First-principles data

At the one-shot HSE06 on r2SCAN+rVV10 orbitals and geometries level, a free-standing (110) film of 8 cation layers cut from monoclinic (P21/c) ZrO2 (with 3 H2O taken up on each face per 39 Å² cell) (remark: not checked against measurements; sensitive to the arrangement of H; the k-mesh can miss a band edge) shows an electron affinity from the bulk CBM, averaged over both surfaces of 1.65 eV.
At the one-shot HSE06 on r2SCAN+rVV10 orbitals and geometries level, a substrate-free HfO₂ film 6 cation layers thick, cut parallel to the (110) plane of the tetragonal P42/nmc crystal (indexing cell 3.6 Å × 3.6 Å × 5.2 Å, H₂O uptake of 3 per 26 Å² per side) (remark: not checked against measurements; some molecules are loosely bound and turn easily; sensitive to the arrangement of H; the k-mesh can miss a band edge) shows an electron affinity from the bulk CBM, averaged over both surfaces of 0.43 eV.